DFT results

According to hybrid DFT (HSE06), Al5As2Sb3 (Imm2, #44) has a calculated Eg of 1.6 eV. At the hybrid DFT (HSE06) level, CoPtF6 (R-3) (-1.6% biaxial strain in the (10-10) plane) (remark: doubtful: two programs disagree under PBEsol) shows a calculated Eg of 3.7 eV. At the DFT (LDA) level, CaY2O4 (Cmcm) shows a calculated Eg of 3.0 eV. According to hybrid DFT (HSE06), Mg5Hg2S6Se (Imm2, #44) has a calculated Eg of 1.8 eV. At the hybrid DFT (HSE06) level, AgGa3 (P4/mmm, #123) shows a calculated Eg of 0.0 eV. According to DD-RSH-CAM, La3NOSeS (Cm) has a calculated Eg of 3.2 eV. According to DFT (r2SCAN), L12 TiRh3 (uniaxial [111] strain of +3%, laterally clamped) has a calculated Eg of 0.0 eV. Experiment gives unstrained TiRh3 (Pm-3m) a band gap of 0 eV (a metal, no gap). According to hybrid DFT (HSE06), Rb2NaTa3O9 (P-3m1, #164) (same cell size and shape as K2NaTa3O9) has a calculated Eg of 3.6 eV. According to HISS+SOC, BaCdPt2In (F222) has a calculated Eg of 0.0 eV. At the hybrid DFT (HSE06) level, ZnPb5Se6 (C2/m, #12) shows a calculated Eg of 1.2 eV. At the DFT-PBEsol level, MgCdSn2P4 (I-4) shows a calculated Eg of 0.9 eV. According to r2SCAN+D3(BJ), BiAsSe (C2/m, #12) (at p = 2 GPa) has a calculated Eg of 0.0 eV.